We ran ωB97M-V//ωB97X-D3(BJ) on gaseous PtF (name: platinum monofluoride) and found that its proportion of Pt 5d character in the vertically ionised molecular orbital is 76 %, its proportion of F 2p character in the vertically ionised molecular orbital is 23 % and its hole-orbital RMS radius (vertical ionisation) is 1.2 Å.

We ran ωB97M-V//ωB97X-D3(BJ) on gaseous Pt(C2H4)(CO)3 (name: tricarbonyl(ethylene)platinum) and found that its proportion of Pt 5d character in the vertically ionised molecular orbital is 48 %, its proportion of C 2p character in the vertically ionised molecular orbital is 27 %, its proportion of C 2s character in the vertically ionised molecular orbital is 11 %, its proportion of O 2p character in the vertically ionised molecular orbital is 9 %, its proportion of the orbital vacated on vertical ionisation lying outside the occupied shells of the free atoms is 5 % and its hole-orbital RMS radius (vertical ionisation) is 1.8 Å.

We ran ωB97M-V//ωB97X-D3(BJ) on gaseous PtMe2 (name: dimethylplatinum) and found that its proportion of Pt 5d character in the vertically ionised molecular orbital is 61 %, its proportion of Pt 6s character in the vertically ionised molecular orbital is 25 %, its proportion of C 2p character in the vertically ionised molecular orbital is 13 % and its hole-orbital RMS radius (vertical ionisation) is 1.4 Å.

We ran ωB97M-V//ωB97X-D3(BJ) on gaseous Pt(CO)3 (name: tricarbonylplatinum) and found that its proportion of Pt 5d character in the vertically ionised molecular orbital is 52 %, its proportion of C 2p character in the vertically ionised molecular orbital is 16 %, its proportion of C 2s character in the vertically ionised molecular orbital is 15 %, its proportion of O 2p character in the vertically ionised molecular orbital is 13 %, its proportion of the orbital vacated on vertical ionisation lying outside the occupied shells of the free atoms is 5 % and its hole-orbital RMS radius (vertical ionisation) is 1.7 Å.

When gaseous PtF2 (name: platinum difluoride) is calculated with ωB97M-V//ωB97X-D3(BJ), the proportion of Pt 5d character in the vertically ionised molecular orbital is 47 %, the proportion of Pt 6s character in the vertically ionised molecular orbital is 40 %, the proportion of F 2p character in the vertically ionised molecular orbital is 10 % and the hole-orbital RMS radius (vertical ionisation) is 1.3 Å.

We ran ωB97M-V//ωB97X-D3(BJ) on gaseous Pt(cod) (name: (1,5-cyclooctadiene)platinum) and found that its proportion of Pt 5d character in the vertically ionised molecular orbital is 61 %, its proportion of Pt 6s character in the vertically ionised molecular orbital is 26 %, its proportion of C 2p character in the vertically ionised molecular orbital is 11 % and its hole-orbital RMS radius (vertical ionisation) is 1.5 Å.

We ran ωB97M-V//ωB97X-D3(BJ) on gaseous PtCl(CO)2 (name: dicarbonylchloroplatinum) and found that its proportion of Pt 5d character in the vertically ionised molecular orbital is 40 %, its proportion of Cl 3p character in the vertically ionised molecular orbital is 18 %, its proportion of C 2s character in the vertically ionised molecular orbital is 18 %, its proportion of C 2p character in the vertically ionised molecular orbital is 9 %, its proportion of Pt 6s character in the vertically ionised molecular orbital is 5 % and its proportion of the orbital vacated on vertical ionisation lying outside the occupied shells of the free atoms is 6 %.